Calculations on MoNi4(101) surface (I4/m) (thickness t = 8.9 Å) with r2SCAN meta-GGA yield a vacuum work function of 4.8 eV.